Calculations on the (110) face of monoclinic Ta3Mo8 in C2/m, monoclinic (film 8.3 angstroms in thickness) with PBEsol yield a vacuum work function of 4.12 eV. Calculations on a (10-10) slab of Ca2YGa6 (approximately 13 Å in thickness, {11-20}-oriented in the parent hexagonal frame, strontium in place of the outermost calcium) with r2SCAN yield a vacuum work function of 3.68 eV. With r2SCAN+SOC, we obtain for the (101) face of tetragonal Nb4GaGe in P4/mcc, tetragonal (film 8.0 angstroms in thickness) a vacuum work function of 3.91 eV. With r2SCAN, we obtain for the (100) face of orthorhombic La3Cu in Imm2, orthorhombic (film 3.6 angstroms in thickness) a vacuum work function of 2.83 eV.